First-principles data

Compound & Theory & Remark & Standard deviation over sites of the energy difference ΔE (hydroxyl adjacent to two trapped electrons minus hydride) at charge -1 [eV] \\
\hline
H interstitial in amorphous Sn-Zn-O (Sn:Zn = 2:1) & HSE06 & a learned potential made the glass; not checked against measurements; some of its traps are shallow in r2SCAN, and may ionise in a larger cell & 0.60 \\
H interstitial in amorphous In-Ge-O (In:Ge = 5:1) & HSE06 (relaxed in HSE06) & a learned potential made the glass; not checked against measurements; some of its traps are shallow in r2SCAN, and may ionise in a larger cell & 0.43 \\
H_i in a-SnO$_2$ & DD-PBE0 & a learned potential made the glass; not checked against measurements; some of its traps are shallow in r2SCAN, and may ionise in a larger cell & 0.48 \\